Computed values

[r²SCAN] Au impurity in Ti: slope of the stacking-fault energy = -19.159 mJ/m² per at.%, stacking-fault energy of the pure metal = 349.498 mJ/m², volume added per dissolved atom = -1.833 Å³
[r2SCAN+rVV10] Cu(111)/NaTaO₃(120) interface (remark: this method failed a lab check: a work of adhesion's change between two substrates): work of separation = 0.54 J/m², work of adhesion (at most twice the metal's surface energy) = 0.54 J/m², contact angle = 135 degrees